Computed values

Q: What does HSE06 give for C12H9BrN2O2S [P-1, #2]?
A: The calculated smallest direct gap is 3.52 eV and the calculated E_gap with SO coupling is 3.40 eV.

Task: estimate the r2SCAN+rVV10 result for Rb2HgBrCl3 [Immm, #71].
Answer: hole effective mass along b 0.30 m0 and mh* along a 0.40 m0

Q: What does r2SCAN give for V2Fe3Si [P63/mmc]?
A: The shear modulus is 112 GPa, the Young's modulus of elasticity is 270 GPa, the Poisson coefficient is 0.21, the calculated density is 6.81 g/cm^3, the bulk modulus of elasticity is 156 GPa and the universal anisotropy index (5G_V/GR + KV/KR − 6) is 0.47.

Task: estimate the r2SCAN result for Mn4CoRu3 [P4/mmm, #123].
Answer: density of states at the Fermi energy 0.63 per eV per atom

Q: What does r2SCAN give for BaCaB2O5 [P2_1/c, #14]?
A: The 5p orbital population per Ba atom (occupied states) is 5.9, the occupied Ba 5p band centre relative to the VBM is -10.36 eV, the 2p orbital population per B atom (occupied states) is 1.1, the occupied B 2p band centre relative to the VBM is -4.11 eV, the 2p orbital population per O atom (occupied states) is 5.1 and the occupied O 2p band centre relative to the VBM is -2.35 eV.

Q: What does r2SCAN give for Sn(SO4)2 [P2_1/c, #14]?
A: The bulk/shear modulus ratio is 1.79, the longitudinal wave velocity is 5.09 km s⁻¹, the transverse sound velocity is 2.88 km s⁻¹, the average speed of sound is 3.21 km s⁻¹, the Debye temperature is 404 K and the κ_min is 1.1 W/(m·K).

Task: estimate the r2SCAN result for KCd2GaO4 [I-42m].
Answer: basal-plane hole effective mass 1.7 m0 and m*h,∥c 1.3 m0

Task: estimate the r2SCAN result for La2Rh3AgAs4 [P-4m2, #115].
Answer: L* (CIELAB colour) 69, CIE 1976 a* coordinate -1, b* value -2 and CIE 1976 a,b chroma 2